formula	symmetry	system	functional	result
orthorhombic Hf3Sc2N4	Immm, orthorhombic	-	DFT-r2SCAN	formation energy -1.84 eV/atom
tetragonal VTi4Si3(310) surface	I4/mcm, tetragonal	-	DFT-r2SCAN	surface energy 2.50 J/m2
monoclinic TiZr15Lu16O56	Cm, monoclinic	-	DFT-HSE06	computed band gap with spin-orbit coupling 5.82 eV
monoclinic TiCd4Ag8Si3Te8Se8	C2, monoclinic	-	DFT-r2SCAN	electronic permittivity by r2SCAN 8.54
orthorhombic Cu3GeO4	Cmcm, orthorhombic	-	r2SCAN+rVV10	density 5.08 g/cm³; energy above competing phases 145 meV/atom; cohesive energy 4.45 eV/atom
orthorhombic AlCuPd3	Cmmm, orthorhombic	-	DFT-r2SCAN	volume 13.9 Å³/atom
tetragonal Cr2W(114) surface	I4/mmm, tetragonal	no spin	DFT-r2SCAN	work function 4.11 eV
Bi3Nb12ReO36	P1	-	DFT-r2SCAN	shear modulus 64 GPa; Young's modulus 155 GPa